Q: What does r²SCAN+rVV10//rev-vdW-DF2 give for the reaction Ru(cod)(CO)3* + O* → Ru(cod)(CO)2* + CO2* on Ru(0001) (cod: 1,5-cyclooctadiene) (remark: the same calculation in rev-vdW-DF2 missed its lab check; a ligand is bound by another atom than usual; only an estimate, as no saddle converged)?
A: The activation barrier from reactants adsorbed at infinite separation is 2.09 eV.

Q: What does r²SCAN+rVV10//rev-vdW-DF2 give for the reaction MoCp(CO)2(NO)* + O* → Mo(cyclo[CCHCHCHCH])(CO)2(NO)* + OH* on Mo(321) (remark: the same calculation in rev-vdW-DF2 missed its lab check)?
A: The activation barrier from reactants adsorbed at infinite separation is 2.11 eV.